Calculated properties

- an N dangling bond (backed by three Ga) near the interface of SiO2 on the polar faces of GaN, 1.1 Å into the GaN from interface 2, the N face, (000-1), of GaN against SiO2: HSE06 (remark: one site in one model) net spin moment (charge state 0) 1 μB, length of the N atom's shortest bond, to Ga (charge state 0) 1.907 Å, intrinsic atomic orbital (IAO) charge of the N atom (charge state 0) -0.57 e, largest Hirshfeld spin of one atom, on N (charge state 0) 0.76 μB
- (10-14) CoCl<sub>2</sub>, reaction Co* + 2 Cl* + 2 H2(g) → Co vacancy + CoH2(g) + 2 HCl(g) at a top Co atom (originally bonded to 5 Cl), 1.49 nm² slab cell: HSE06-D3(BJ)//r²SCAN+rVV10 (remark: r2SCAN+rVV10 missed its lab check on which materials etch) overall reaction energy per atom removed 6.17 eV
- the gas-phase dissociative ionization e⁻ + Sn(O)Me → SnMe + O⁺ + 2 e⁻: CCSD(T)//ωB97X-D3(BJ) (remark: not checked against measurements) thermochemical threshold energy at 0 K 17.16 eV
- InGaZnO<sub>4</sub> in P2/m, no. 10, Re<sub>Ga</sub>, cations ordered, energetically most favourable configuration at each charge: r²SCAN (remark: the supercell may bias an open shell's anisotropy; not checked against measurements) lowest principal value of the elastic dipole (positive if it expands the crystal) (charge +2, Fermi level at the valence band top) 6.4 eV, middle principal value of the elastic dipole (positive if it expands the crystal) (charge +2, Fermi level at the valence band top) 9.2 eV, highest principal value of the elastic dipole (positive if it expands the crystal) (charge +2, Fermi level at the valence band top) 17.9 eV